amorphous Si61Sr39 oxide
functional: r²SCAN+rVV10
remark: a learned potential made the glass
mean Born effective charge (BEC) on oxygen atoms: -1.75 e
mean Born effective charge (BEC) on silicon atoms: 3.06 e
mean Born effective charge (BEC) on strontium atoms: 2.42 e

amorphous La0.64Sr0.36O1.32
functional: r²SCAN+rVV10
remark: a learned potential made the glass
mean Born effective charge (BEC) on lanthanum atoms: 3.88 e
mean Born effective charge (BEC) on oxygen atoms: -2.54 e
mean Born effective charge (BEC) on strontium atoms: 2.43 e

amorphous Si0.82P0.18O2.09
functional: r²SCAN+rVV10
remark: a learned potential made the glass
mean Born effective charge (BEC) on oxygen atoms: -1.57 e
mean Born effective charge (BEC) on phosphorus atoms: 3.38 e
mean Born effective charge (BEC) on silicon atoms: 3.26 e

amorphous Hf0.72Si0.28O2
functional: r²SCAN+rVV10
remark: a learned potential made the glass
mean Born effective charge (BEC) on hafnium atoms: 4.84 e
mean Born effective charge (BEC) on oxygen atoms: -2.24 e
mean Born effective charge (BEC) on silicon atoms: 3.56 e

amorphous Hf0.5Lu0.5O1.75
functional: r²SCAN+rVV10
remark: a learned potential made the glass
mean Born effective charge (BEC) on hafnium atoms: 4.77 e
mean Born effective charge (BEC) on lutetium atoms: 3.67 e
mean Born effective charge (BEC) on oxygen atoms: -2.42 e

amorphous Al0.76Si0.12Zr0.12O1.62
functional: r²SCAN+rVV10
remark: a learned potential made the glass
mean Born effective charge (BEC) on aluminum atoms: 2.83 e
mean Born effective charge (BEC) on oxygen atoms: -1.91 e
mean Born effective charge (BEC) on silicon atoms: 3.26 e
mean Born effective charge (BEC) on zirconium atoms: 4.58 e

amorphous Ge26Sn5Se69
functional: r²SCAN+rVV10
remark: a learned potential made the glass
mean Born effective charge (BEC) on germanium atoms: 2.42 e
mean Born effective charge (BEC) on selenium atoms: -1.11 e
mean Born effective charge (BEC) on tin atoms: 2.75 e

amorphous Si0.58Ca0.42OxNy (N/(N+O) = 0.18)
functional: r²SCAN+rVV10
remark: a learned potential made the glass
mean Born effective charge (BEC) on calcium atoms: 2.37 e
mean Born effective charge (BEC) on nitrogen atoms: -2.14 e
mean Born effective charge (BEC) on oxygen atoms: -1.86 e
mean Born effective charge (BEC) on silicon atoms: 3.04 e

amorphous Ge43S40Te17
functional: r²SCAN+rVV10
remark: a learned potential made the glass
mean Born effective charge (BEC) on germanium atoms: 2.28 e
mean Born effective charge (BEC) on sulfur atoms: -1.92 e
mean Born effective charge (BEC) on tellurium atoms: -1.28 e

amorphous Zn0.56Si0.24In0.12Ga0.08O1.34
functional: r²SCAN+rVV10
remark: a learned potential made the glass
mean Born effective charge (BEC) on gallium atoms: 2.80 e
mean Born effective charge (BEC) on indium atoms: 3.15 e
mean Born effective charge (BEC) on oxygen atoms: -1.90 e
mean Born effective charge (BEC) on silicon atoms: 3.20 e
mean Born effective charge (BEC) on zinc atoms: 2.09 e

amorphous Mg0.5Si0.5OxNy (N/(N+O) = 0.4)
functional: r²SCAN+rVV10
remark: a learned potential made the glass
mean Born effective charge (BEC) on magnesium atoms: 2.03 e
mean Born effective charge (BEC) on nitrogen atoms: -2.22 e
mean Born effective charge (BEC) on oxygen atoms: -1.89 e
mean Born effective charge (BEC) on silicon atoms: 3.01 e

amorphous Al53Hf47 oxide
functional: r²SCAN+rVV10
remark: a learned potential made the glass
mean Born effective charge (BEC) on aluminum atoms: 2.93 e
mean Born effective charge (BEC) on hafnium atoms: 4.72 e
mean Born effective charge (BEC) on oxygen atoms: -2.17 e

amorphous As26S5Se69
functional: r²SCAN+rVV10
remark: a learned potential made the glass
mean Born effective charge (BEC) on arsenic atoms: 1.76 e
mean Born effective charge (BEC) on sulfur atoms: -0.80 e
mean Born effective charge (BEC) on selenium atoms: -0.60 e

amorphous Si0.69Zr0.24B0.07OxNy (N/(N+O) = 0.5)
functional: r²SCAN+rVV10
remark: a learned potential made the glass
mean Born effective charge (BEC) on boron atoms: 2.07 e
mean Born effective charge (BEC) on nitrogen atoms: -2.44 e
mean Born effective charge (BEC) on oxygen atoms: -2.06 e
mean Born effective charge (BEC) on silicon atoms: 3.35 e
mean Born effective charge (BEC) on zirconium atoms: 4.52 e

amorphous Hf0.65Ta0.25Zr0.1O2.125
functional: r²SCAN+rVV10
remark: a learned potential made the glass
mean Born effective charge (BEC) on hafnium atoms: 5.09 e
mean Born effective charge (BEC) on oxygen atoms: -2.50 e
mean Born effective charge (BEC) on tantalum atoms: 5.91 e
mean Born effective charge (BEC) on zirconium atoms: 5.20 e

amorphous La54Hf24Al22 oxynitride with 48% N
functional: r²SCAN+rVV10
remark: a learned potential made the glass
mean Born effective charge (BEC) on aluminum atoms: 2.61 e
mean Born effective charge (BEC) on hafnium atoms: 4.22 e
mean Born effective charge (BEC) on lanthanum atoms: 4.10 e
mean Born effective charge (BEC) on nitrogen atoms: -3.18 e
mean Born effective charge (BEC) on oxygen atoms: -2.65 e